formula & symmetry & system & functional & remark & result \\
\hline
rhombohedral SnCdS$_{2}$ & R$\bar{3}$m & fixed SnHgS$_{2}$ cell & HSE06 hybrid DFT & doubtful: it relaxed to a cell whose proportions differ from the given one's by over 8% & density of states within about 0.2 eV of the Fermi energy 0.179 states/eV per atom; mean magnitude of the group velocity on the Fermi surface 4.658 10⁵ m/s \\
tetragonal Ru$_{5}$CoAl$_{6}$ & P4/mmm & - & r2SCAN meta-GGA & - & bulk resistivity at room temperature 9.7 uOhm cm \\
tetragonal Y$_{3}$Pd$_{2}$Al & P4/mmm & - & PET-OMat-S (machine-learned potential) & - & softest optical mode frequency at q = 0 (negative if unstable) 64.15 1/cm \\
rhombohedral Ti$_{2}$CoAl$_{3}$ & R$\bar{3}$m & P = 8 GPa & r2SCAN meta-GGA & - & (V − V$_{0}$)/V$_{0}$ -4.919 % \\
trigonal Cu$_{2}$NiO$_{2}$ & P$\bar{3}$m1 & - & GGA-PBEsol & without LO-TO splitting & highest phonon wavenumber at q = 0 (without LO–TO splitting) 444 1/cm \\
rock-salt BaTe & - & biaxial ε$_{∥}$ = +1.5%, (110) plane & GGA-PBEsol & - & ΔE vs. the undeformed cell 3.226 meV per atom; mean in-plane stress σ$_{∥}$ (positive = tensile) 0.848 GPa \\
tetragonal Cu$_{2}$CoSnS$_{4}$ & I$\bar{4}$2m & - & r2SCAN meta-GGA & not the ground state & heat of formation -0.49 eV per atom \\
orthorhombic SnSi$_{3}$ & Cmcm & - & GGA-PBEsol & - & volume per atom 23.3 A^3/atom \\
cubic Mo$_{6}$PtGa & Pm$\bar{3}$ & - & DFT-LDA & doubtful & density of states within about 0.2 eV of the Fermi energy 0.689 states/eV per atom \\
monoclinic ZnN$_{2}$F$_{2}$ & C2/m & - & r²SCAN+D3(BJ) & - & volume per atom 13.8 A^3/atom \\
trigonal TlMgAlCl$_{6}$ & P312 & - & HSE06 hybrid DFT & doubtful & m$_{h}$* (harmonic average over directions) 0.733 m0 \\
In3ScAl2Sb6 & Pmm2 & - & GGA-PBEsol & without LO-TO splitting & highest phonon wavenumber at q = 0 (without LO–TO splitting) 301 1/cm \\
La2SeF2Cl2 & R-3m & +2.4% uniaxial strain along [1-100], other dimensions held & HSE06+D3(BJ) & - & computed band gap 3.70 eV \\
hexagonal ScRh$_{3}$B$_{2}$ & P6/mmm & - & PET-MAD-S 1.6 (machine-learned potential) & without LO-TO splitting & highest phonon wavenumber at q = 0 (without LO–TO splitting) 644 1/cm \\
Ti5MoN6 & P-62m & - & optB88-vdW & - & net spin moment 0.20 μ_B/atom \\
CrB-type TaB & - & - & r2SCAN meta-GGA & - & softest optical mode frequency at q = 0 (negative if unstable) 169.1 1/cm; electron-phonon coupling constant λ 0.254; electron mean free path at 300 K 17.48 nm \\
cubic TiMo$_{2}$ & Fd$\bar{3}$m & - & GGA-PBEsol & without LO-TO splitting & highest phonon wavenumber at q = 0 (without LO–TO splitting) 372 1/cm \\
tetragonal MgCd$_{2}$S$_{2}$Se & I$\bar{4}$m2 & biaxial ε$_{∥}$ = +1.6%, (001) plane & GGA-PBEsol & - & softest optical mode frequency at q = 0 (negative if unstable) 46.61 1/cm; average lattice thermal conductivity at 300 K 6.963 W/m·K; lattice thermal conductivity perpendicular to the c axis at 300 K 7.792 W/m·K; isotropic average of the lattice thermal conductivity tensor at 300 K in the absence of isotopic disorder 7.130 W/m·K \\
tetragonal MgAg$_{6}$Al & P4/mmm & - & r²SCAN+D3(BJ) & - & heat of formation -0.08 eV per atom \\
Nb3Mo3IrAl & R3 & - & r2SCAN meta-GGA & - & volume per atom 16.2 A^3/atom \\
tetragonal Sc$_{4}$PdAg$_{3}$ & P4/mmm & - & GGA-PBEsol & - & c$_{33}$ 118.9 GPa; c$_{44}$ 45.10 GPa; ν (Hill average) 0.357; longitudinal wave speed c$_{L}$ in a polycrystal 4.572 km s⁻¹; aggregate shear-wave velocity V$_{S}$ 2.154 km s⁻¹; Θ$_{D}$ (elastic) 271.1 K \\
tetragonal HfZr$_{3}$Ta$_{4}$N$_{4}$ & I4mm & - & GGA-PBEsol & - & heat of formation -1.24 eV per atom \\
orthorhombic La$_{2}$I$_{5}$Br & Amm2 & - & rVV10 & - & volume per atom 38.5 A^3/atom \\
cubic Cs$_{2}$LiYI$_{6}$ & Fm$\bar{3}$m & - & SevenNet-0 (machine-learned potential) & - & heat of formation -1.59 eV per atom \\
HfTiSe2Te2 & Pm & +0.5% biaxial strain in the (100) plane & vdW-DF-C09 & - & volume per atom 25.1 A^3/atom \\
rhombohedral InSbO$_{2}$ & R$\bar{3}$m & - & GGA-PBEsol & - & heat of formation -1.23 eV per atom \\
monoclinic In$_{2}$SeS & P2/m & - & optB88-vdW & - & m$_{h}$* (harmonic average over directions) 0.167 m0 \\
trigonal TiPt$_{2}$S$_{3}$Se$_{3}$ & P3m1 & -4.5% biaxial strain parallel to (0001), zero out-of-plane strain & rVV10 & - & computed band gap 0.00 eV \\
cubic ScAgGa$_{2}$ & Fm$\bar{3}$m & - & r2SCAN meta-GGA & - & computed band gap 0.00 eV \\
Mg4ZnCdS6 & C2/m & - & DD-RSH-CAM & - & computed band gap 3.18 eV \\
tetragonal Sm$_{2}$SbO$_{2}$ & I4/mmm & - & MS1 & - & density of states within about 0.2 eV of the Fermi energy 1.604 states/eV per atom; spin polarization near the Fermi level 91.91 %; largest on-site spin moment 5.062 Bohr magnetons \\
rhombohedral HfZrSiP & R3m & - & GGA-PBEsol & - & c$_{13}$ 127.8 GPa; c$_{33}$ 197.7 GPa; c$_{44}$ 110.8 GPa; direction-averaged Drude plasma frequency 3.616 eV; intraband plasma frequency ω$_{p}$ (E ∥ ab) 3.291 eV; ħω_p,c 4.190 eV \\